We ran r2SCAN+rVV10 on wz-Al0.67Sc0.33N with a cation-site Y concentration of 8.33% ((0001) film, +1% biaxial strain, one Al28Sc16Y4N48 SQS) and found that its cell volume per cation is 24.20 Å^3, its ratio of lattice constants c/a is 1.474, its mean u parameter is 0.4066 and its in-plane film stress, averaged over the two in-plane directions (tensile > 0) is 2.3 GPa.
When Er-doped monoclinic HfO2 (P21/c) with Er on 6.25% of cation sites and charge-compensating vacancies on 1.56% of O sites (in-plane lattice fixed to the polar phase's (001) plane at -2% biaxial strain, most stable orientation of this phase, one Hf30Er2O63 special quasirandom structure) is calculated with r2SCAN+rVV10, the cell volume per cation is 33.64 Å^3 and the in-plane film stress, averaged over the two in-plane directions (tensile > 0) is -10.1 GPa.
When the non-polar Pbcn phase of Hf0.5Zr0.5O2 with 6.25% of the cations replaced by Sc and 1.56% of the O sites vacant for charge compensation (stress-free, Hf15Zr15Sc2O63 SQS supercell, one configuration) is calculated with r2SCAN+rVV10, the cell volume per cation is 36.46 Å^3.
We ran r2SCAN+rVV10 on Gd-doped monoclinic Hf0.5Zr0.5O2 (P21/c) with Gd on 6.25% of cation sites and charge-compensating vacancies on 1.56% of O sites (in-plane lattice fixed to the polar phase's (001) plane at -1% biaxial strain, most stable orientation of this phase, one Hf15Zr15Gd2O63 special quasirandom structure) and found that its cell volume per cation is 34.55 Å^3 and its in-plane film stress, averaged over the two in-plane directions (tensile > 0) is -5.5 GPa.
When t-HfO2:La (P42/nmc) with 6.25% La on the cation sublattice and 1.56% charge-compensating V_O on the O sublattice (in-plane lattice fixed to the polar phase's (111) plane at 0% biaxial strain, most stable orientation of this phase, one Hf30La2O63 special quasirandom structure) is calculated with r2SCAN+rVV10 (remark: the tetragonal cell is distorted, and is tetragonal only on average), the cell volume per cation is 33.77 Å^3 and the in-plane film stress, averaged over the two in-plane directions (tensile > 0) is 0.2 GPa.
When In/Nb co-substituted Pca2₁ HfO2 (In on 6.25% of cation sites, Nb on 6.25% of cation sites) (zero external stress, single Hf28In2Nb2O64 SQS cell, concerted ferroelectric switching via tetragonal geometry) is calculated with r2SCAN+rVV10 (remark: the tetragonal structure is distorted), the volume per cation site (TS) is 33.37 Å^3 and the calculated E_g (at the transition state) is 3.63 eV.
When wz-AlN with Si and compensating vacancies on 6.25% and 2.08% of the cation lattice sites, respectively ((0001) film, +1% biaxial strain, one Al44Si3N48 SQS) is calculated with r2SCAN+rVV10, the cell volume per cation is 20.89 Å^3, the ratio of lattice constants c/a is 1.580, the mean u parameter is 0.3843 and the in-plane film stress, averaged over the two in-plane directions (tensile > 0) is 4.6 GPa.
When Yb-substituted AlN in the rocksalt structure (Yb cation-site fraction 16.7%) (stress-free, Al40Yb8N48 SQS supercell, one configuration) is calculated with r2SCAN+rVV10, the cell volume per cation is 18.52 Å^3.
We ran r2SCAN+rVV10 on ZB Al0.67Sc0.33N containing 4.17% lutetium (cation basis) (stress-free, Al30Sc16Lu2N48 SQS supercell, one configuration) and found that its cell volume per cation is 23.72 Å^3.
When wz-Al0.83Sc0.17N with a cation-site Gd concentration of 2.08% (fully relaxed, one Al39Sc8GdN48 SQS, uniform switching through the layered hexagonal (P6_3/mmc) structure) is calculated with r2SCAN+rVV10 (remark: 4f levels left out), the volume per cation site (TS) is 21.09 Å^3, the c/a ratio in the transition-state geometry is 1.289 and the calculated E_g (at the transition state) is 2.62 eV.
We ran r2SCAN+rVV10 on the noncentrosymmetric orthorhombic Pca2₁ polymorph of Hf0.5Zr0.5O2 (σ = 0, Hf16Zr16O64 SQS (one configuration), homogeneous P reversal through Pbcm, O anions traversing the metal planes) and found that its volume per cation site (TS) is 32.64 Å^3 and its calculated E_g (at the transition state) is 4.68 eV.
When polar orthorhombic (Pca21) HfO2 with Ba on 3.12% of the cation sites and compensating vacancies on 1.56% of the O sites ((001) film at +1% biaxial strain, one quasi-random Hf31BaO63 cell, uniform polarization reversal with oxygen crossing the cation planes, through Pbcm) is calculated with r2SCAN+rVV10, the volume per cation site (TS) is 33.05 Å^3 and the calculated E_g (at the transition state) is 3.87 eV.
When Si-substituted Pbca HfO2 (antipolar orthorhombic), Si/(all cations) = 6.25% (in-plane lattice fixed to the polar phase's (001) plane at 0% biaxial strain, most stable orientation of this phase, one Hf30Si2O64 special quasirandom structure) is calculated with r2SCAN+rVV10, the cell volume per cation is 32.90 Å^3 and the in-plane film stress, averaged over the two in-plane directions (tensile > 0) is 5.1 GPa.
We ran r2SCAN+rVV10 on wurtzite GaN with Mg on 8.33% of the cation sites and Ti on 8.33% of the cation sites (stress-free, one quasi-random Ga40Mg4Ti4N48 cell, lowest unconstrained path found for polarization reversal in 48 formula units) and found that its volume per cation site (TS) is 23.50 Å^3, its c/a ratio in the transition-state geometry is 1.627 and its calculated E_g (at the transition state) is 2.09 eV.
When Al/Ta co-substituted Pca2₁ ZrO2 (Al on 3.12% of cation sites, Ta on 3.12% of cation sites) (all stresses relaxed to zero, one SQS model Zr30AlTaO64, homogeneous (not domain-wall) switching with polar and spacer layers swapped) is calculated with r2SCAN+rVV10 (remark: the band's highest image may be no saddle; another path to the same state is lower), the volume per cation site (TS) is 36.08 Å^3 and the calculated E_g (at the transition state) is 4.63 eV.
We ran r2SCAN+rVV10 on polar orthorhombic (Pca21) ZrO2 with Sc on 6.25% of the cation sites and compensating vacancies on 1.56% of the O sites ((111) film at 0% biaxial strain, one quasi-random Zr30Sc2O63 cell, uniform polarization reversal with oxygen crossing the cation planes, through Pbcm) and found that its volume per cation site (TS) is 33.37 Å^3 and its calculated E_g (at the transition state) is 3.69 eV.